Computed values

Crystal & Symmetry & Method & Result \\
\hline
Hf5B2 & C2/m & r²SCAN & crystal density 12.79 g/cm^3; energy above the convex hull of competing phases 12 meV atom⁻¹; energy of cohesion 6.76 eV/atom; density of states at the Fermi energy 0.40 per eV per atom \\
N1 Os1 Re3 & #186 & r²SCAN & crystal density 20.11 g/cm^3; energy above the convex hull of competing phases 12 meV atom⁻¹; energy of cohesion 7.19 eV/atom; density of states at the Fermi energy 0.36 per eV per atom \\
BaMn2N2 & Immm & r²SCAN & crystal density 5.65 g/cm^3; energy above the convex hull of competing phases 25 meV atom⁻¹; energy of cohesion 4.27 eV/atom; density of states at the Fermi energy 0.29 per eV per atom \\
Cr2 N7 Zn5 & #9 & r²SCAN & crystal density 5.56 g/cm^3; energy above the convex hull of competing phases 36 meV atom⁻¹; energy of cohesion 3.68 eV/atom; density of states at the Fermi energy 0.12 per eV per atom \\
Au7 C1 Sn2 & #2 & r²SCAN & crystal density 13.84 g/cm^3; energy above the convex hull of competing phases 47 meV atom⁻¹; energy of cohesion 3.81 eV/atom; density of states at the Fermi energy 0.28 per eV per atom \\
C1 Sr6 & #162 & r²SCAN & crystal density 2.71 g/cm^3; energy of cohesion 2.48 eV/atom; density of states at the Fermi energy 0.83 per eV per atom \\
Be1 Rb1 Sb1 & #194 & r2SCAN+rVV10 & crystal density 4.08 g/cm^3; energy above the convex hull of competing phases 46 meV atom⁻¹; energy of cohesion 2.84 eV/atom \\
Mg3Co2Ru & Fd-3m & r²SCAN & crystal density 5.06 g/cm^3; energy above the convex hull of competing phases 82 meV atom⁻¹; energy of cohesion 3.46 eV/atom; density of states at the Fermi energy 0.53 per eV per atom \\
Al1 Mn2 Zn1 & #225 & r²SCAN & crystal density 5.96 g/cm^3; energy of cohesion 3.05 eV/atom; density of states at the Fermi energy 0.501 per eV per atom \\
Ba1 Mn3 S4 & #62 & r²SCAN & crystal density 3.77 g/cm^3; energy above the convex hull of competing phases 125 meV atom⁻¹; energy of cohesion 4.28 eV/atom \\
AgBi2TaS6 & Pmc21 & r2SCAN+rVV10 & crystal density 6.47 g/cm^3; energy of cohesion 4.07 eV/atom \\
Be3 Co1 Pt4 & #123 & r²SCAN & crystal density 15.12 g/cm^3; energy above the convex hull of competing phases 25 meV atom⁻¹; energy of cohesion 5.48 eV/atom; density of states at the Fermi energy 0.26 per eV per atom \\